Formula & Symmetry & Case & Functional & Remark & Result \\
\hline
monoclinic GaAl7N8 (gallium aluminum nitride) & Cm & arsenic substitutional on aluminum (AsAl), atomically ordered alloy, substitution at the 2a Wyckoff site, 4 neighbouring N atoms, average site–N distance 1.90 Å & r2SCAN & - & arsenic Bader net charge at a total defect charge of +2 2.23 e; arsenic Bader net charge at a total defect charge of 0 1.30 e; arsenic Bader net charge at a total defect charge of -1 0.72 e; arsenic Bader net charge at a total defect charge of -2 0.17 e \\
gaseous AsH2(SiMe3) & - & name: (trimethylsilyl)arsine & PBE0-D3(BJ)//ωB97X-D3(BJ) & not checked against measurements & IP_vert 8.81 eV; adiabatic IP 8.07 eV \\
CH3CCHC(CH3)O(ads) on Al-terminated CuAl2(001), θ phase & - & - & rev-vdW-DF2 & - & Bader charge on the adsorbate (net) -2.24 e; adsorbate-induced work function change, one adsorbate per 1.46 nm² -0.28 eV; ω_max of the adsorbate (harmonic) 3040 cm⁻¹ \\
unimolecular decomposition HfHF3⁻ → F⁻ + HfHF2 in vacuum & - & - & ωB97M-V//ωB97X-D3(BJ) & not checked against measurements & 0 K dissociation energy 4.00 eV \\
N2 adsorbate on a Mo/Si-terminated (110) slab of tetragonal MoSi2 & - & - & detailed balance with unit sticking on r2SCAN+rVV10//rev-vdW-DF2 & the same calculation in rev-vdW-DF2 missed its lab check on binding energies & log10 of the desorption rate constant in s⁻¹ at 200 °C 5.1; log10 of the desorption rate constant in s⁻¹ at 300 °C 6.9; log10 of the desorption rate constant in s⁻¹ at 400 °C 8.1 \\
pristine p(2×2)-reconstructed Si(100) with buckled dimers & - & S atom (bonded to 2 O) of intact adsorbed SO2, at a coverage of 0.85/nm² & r2SCAN ΔSCF on r2SCAN+rVV10 geometries & not checked against measurements & S 2p3/2 initial-state shift vs. S bound to 2 O in SO2(g) -1.92 eV \\
a-Si3N4 with 4.3 NH2/nm² and 4.3 NH/nm² & - & reaction [C6H4N3]* + Ru(tmm)(CO)3 → [C6H4N3]Ru(tmm)(CO)2* + CO (Ru(tmm)(CO)3 = tricarbonyl(trimethylenemethane)ruthenium) at a full inhibitor layer of benzotriazole (bound by benzotriazole + NH2* → C6H4N3* + NH3; 3.4 per nm²), less one molecule per cell,, slab cell with a surface area of 1.16 nm² & r2SCAN+rVV10 & not checked against measurements; from a constrained structure, not a true saddle; its edge-sharing tetrahedra may be unusually reactive; one patch of a glass that a learned potential made; the slab has a lower form & apparent activation energy relative to the separated reactants 1.26 eV; activation energy from the adsorbed state 2.00 eV \\
gas-phase EI fragmentation SrBr2 + e⁻ → [SrBr]⁺ + Br + 2e⁻ & - & - & CCSD(T)//ωB97X-D3(BJ) & not checked against measurements & minimum energy thermochemically required for the reaction at 0 K 9.91 eV \\
orthorhombic intermetallic La2Au & Pnma & structure optimized with r2SCAN, axes chosen so that c > a > b & LAK & - & product of bulk resistivity and electron mean free path for current along a, with constant mean free path 17.9 ×10⁻¹⁶ Ω m²; product of bulk resistivity and electron mean free path for current along b, with constant mean free path 16.2 ×10⁻¹⁶ Ω m²; resistivity–mean free path product for transport along c, constant-λ approximation 37.6 ×10⁻¹⁶ Ω m²; ρ×λ figure of merit (constant mean free path, from the isotropic average of the conductivity tensor) 20.8 ×10⁻¹⁶ Ω m² \\
CH3C(O)OOH + Ge(GeH3)4 → CH3COOH + Ge(GeH3)3(OGeH3) (in water) & - & pure water as a continuum only, non-dissociated solutes at 1 mol/L & ωB97M-V/C-PCM//B3LYP-D4 & checked against only a few measurements & ΔG_rxn at 25 °C -323.9 kJ mol⁻¹ \\
zinc blende silicon carbide & - & carbon monovacancy adjacent to a nitrogen substitutional on carbon (VC–NC), most stable configuration on the diffusion path & r2SCAN & a rival form or path lies close; the pair may not be bound; not checked against measurements & lowest diagonal component of the elastic dipole tensor in its principal axes, for charge state +2 and a Fermi level at the valence band edge (positive if it swells the crystal) -8.5 eV; second-largest principal value of the elastic dipole tensor Pij at q = +2 with the Fermi level at the valence band edge (positive sign for expansion) -8.4 eV; maximum eigenvalue of the elastic dipole tensor Pij for q = +2 and EF = E_VBM (positive = expansive) 1.9 eV \\
(O2)_i in amorphous In–Ga–Zn–O (In:Ga:Zn = 1:2:1) & - & void-adjacent site whose q = 0 configuration is triplet O2 with neither O metal-bound & HSE06 & a learned potential made the glass; not checked against measurements, and a related check on crystals missed; one site in one model & effective U of the defect 0.39 eV \\